[r²SCAN] zirconium mononitride (Fm-3m, no. 225), under uniaxial compression along [111], all other stress components relaxed (remark: not checked against measurements): compressive σ_ideal (Cauchy stress, first peak) = 55.3 GPa, nominal compressive strain at the stress maximum = 20 %, ratio of theoretical strength to Young's modulus (σth/E) = 0.169
[PBEsol] WC (P-6m2), WC-type structure, in compression along [10-10], other stresses relaxed (remark: not checked against measurements; in r2SCAN an instability sets in before the peak): compressive σ_ideal (Cauchy stress, first peak) = 103.9 GPa, nominal compressive strain at the stress maximum = 15.3 %